crystal  symmetry  method  result
ZnSnSi2O6  C2/c, no. 15  DFT (r2SCAN)  3p-projected electron count per Si site in the occupied bands 0.9; VBM-referenced center of mass of the occupied Si 3p partial DOS -6.00 eV; 2p-projected electron count per O site in the occupied bands 5.2; VBM-referenced center of mass of the occupied O 2p partial DOS -4.24 eV
hexagonal La2Co7  -  DFT (r2SCAN)  average atomic basin volume of lanthanum from Bader analysis 19.8 Å3; average atomic basin volume of cobalt from Bader analysis 14.1 Å3